Compound  Case  Functional  Ru 3d5/2 core-electron binding energy (CEBE) from EF on a scale anchored to one measured line [eV]  Ru 3d5/2 BE shift from the substrate signal [eV]  Ru 3d5/2 CLS in the initial-state approximation, relative to the substrate peak [eV]  Final-state term of ΔEB(Ru 3d5/2) relative to the substrate peak [eV]
Ru(0001), with a quarter layer of O in hcp hollows (2×2)  surface Ru atom (bonded to 9 Ru, and to C of the adsorbate; 1.1 Å below the adsorbate-free surface's top heavy atom) beside intact adsorbed CO, coverage 0.99 per nm²  r²SCAN ΔSCF on r²SCAN+rVV10 geometries  279.78  -0.21  -0.39  0.18